Simulation summary

dithallium tritelluride (space group Cc, monoclinic); r2SCAN+rVV10; electron effective mass m*: 0.62 mₑ
NpBa2Cs3O6 (space group C2/m, monoclinic); r²SCAN; electron density-of-states effective mass: 3.6 mₑ; NC (300 K): 1.7e+20 per cm³; CB1–CB2 separation within the CBM spin channel: 0.01 eV; separation between Ec↑ and Ec↓: 0.06 eV; mh*: 24 mₑ; m*_DOS,h: 10 mₑ
SnAuLi6 (space group R-3m, rhombohedral); r²SCAN; average QTAIM atomic volume of Li: 3.9 Å^3; average QTAIM atomic volume of Au: 51.6 Å^3; average QTAIM atomic volume of Sn: 58.2 Å^3
Al3PtMg2CaGe2 (space group Amm2, orthorhombic); r²SCAN; free-carrier plasma frequency: 3.76 eV; √⟨v_F²⟩: 6.32 ×10⁵ m/s; resistivity–mean free path product (ρλ): 24.3 ×10⁻¹⁶ Ω m²; lowest free-carrier plasma energy: 3.23 eV; highest plasma frequency ωp in any direction: 4.29 eV; product of bulk resistivity and mean free path (ρ0λ) along the optimal axis: 19.3 ×10⁻¹⁶ Ω m²
ScPdPt (space group P63/mmc); r²SCAN; lightness in the CIE L*a*b* color space: 73; a* value: 1; b* (CIELAB color): -1; CIELAB chroma C*: 2
Rb2TiP2O8 (space group P-3, trigonal); r²SCAN; number of electrons in occupied 2p states per O atom: 5.0; mean energy of the filled oxygen 2p states measured from the valence band edge: -2.48 eV
In3CdNa3Br8 (space group R-3m, rhombohedral); r2SCAN+rVV10; dNN(Cd–Br): 2.80 Å; dNN(Na–Br): 2.94 Å; dNN(In–Br): 3.28 Å
ZnPt6La2B (space group R-3m, rhombohedral); r²SCAN; average net Bader charge per La atom: 1.69 e; average net Bader charge per Pt atom: -0.69 e; average net Bader charge per Zn atom: 0.41 e; average net Bader charge per B atom: 0.35 e
Pd2BaSi (space group Pmmn, orthorhombic); r²SCAN; real permittivity ε′ at 633 nm: -2.5; imaginary dielectric function ε2(633 nm): 11
Pt7Eu3B2 (space group R-3m, rhombohedral); r²SCAN; number of electrons in occupied 5d states per Eu atom: 1.7; EF-referenced center of mass of the occupied Eu 5d partial DOS: -3.34 eV; number of electrons in occupied 4f states per Eu atom: 6.8; EF-referenced center of mass of the occupied Eu 4f partial DOS: -0.24 eV; number of electrons in occupied 5d states per Pt atom: 8.9; EF-referenced center of mass of the occupied Pt 5d partial DOS: -3.74 eV
Al2Pd3Mg2 (space group R-3m, rhombohedral); r²SCAN; unscreened Drude plasma energy: 5.77 eV; minimum unscreened ħω_p over polarizations: 5.27 eV; lowest volume plasmon energy Ep: 15.65 eV; −Re(ε)/Im(ε) at a wavelength of 633 nm: 1.2; solar absorptance at zero transmittance: 30 %; daylight transmittance of a 10 nm film: 37 %
Cu2Fe3NbP6O24 (space group P1, triclinic); r2SCAN+U; Vzz(Nb): -6.45 ×10²¹ V/m²; EFG asymmetry parameter η at the Nb site: 0.42; abs(CQ) for Nb: 49.9 MHz; maximum niobium nuclear quadrupole resonance (NQR) frequency: 8.19 MHz